DFT results

compound, symmetry, case, method, remark, result
In2Sb7, P-31m, -, vdW-DF2, doubtful, density of states within about 0.2 eV of the Fermi level 0.443 states/eV per atom
rock-salt indium monoarsenide, Fm3̄m, 4 GPa, MS1, -, density of states within about 0.2 eV of the Fermi level 0.516 states/eV per atom; mean Fermi velocity 8.972 10⁵ m/s
Co₃FeMnNi₃, P4mm, -, SCAN, -, density of states within about 0.2 eV of the Fermi level 0.650 states/eV per atom; spin polarisation near the Fermi level -53.57 %; largest spin moment on one atom 3.356 μB
AgAu₈, I4/mmm, -, LDA, -, density of states within about 0.2 eV of the Fermi level 0.247 states/eV per atom
AuCd-type MoPt, -, under uniaxial strain of -0.5% in the [100] direction, revTPSS, -, density of states within about 0.2 eV of the Fermi level 0.722 states/eV per atom; mean Fermi velocity 3.724 10⁵ m/s
La2Ir3CuTl4, P-4m2, -, PBEsol, -, density of states within about 0.2 eV of the Fermi level 0.429 states/eV per atom
FeNi₂, P3̄m1, -, BEEF-vdW, -, density of states within about 0.2 eV of the Fermi level 0.924 states/eV per atom; mean Fermi velocity 3.425 10⁵ m/s; spin polarisation near the Fermi level -66.11 %; largest spin moment on one atom 2.636 μB
ordered Zr₀.₅Ti₁.₅Ge, Fmm2, under uniaxial strain of +1.6% in the [100] direction, LDA, -, density of states within about 0.2 eV of the Fermi level 0.675 states/eV per atom
CoIr₅Ta₂, Amm2, "biaxial ε_∥ = -1%, (001) plane", PBEsol, -, "density of states within about 0.2 eV of the Fermi level 0.468 states/eV per atom; energy relative to the unstrained cell 6.439 meV/atom; mean in-plane stress, positive in tension -7.177 GPa"
CoSn₅U, P4/mmm, -, PBEsol+SOC, doubtful, density of states within about 0.2 eV of the Fermi level 1.427 states/eV per atom; largest spin moment on one atom 0.002 μB
Co₂MnPt, Pmmm, -, HSE06, not the ground state, density of states within about 0.2 eV of the Fermi level 0.335 states/eV per atom; spin polarisation near the Fermi level -46.73 %; largest spin moment on one atom 3.724 μB
BiEuZn, P6₃/mmc, -, HSE06, -, density of states within about 0.2 eV of the Fermi level 0.336 states/eV per atom; spin polarisation near the Fermi level 2.92 %; largest spin moment on one atom 6.763 μB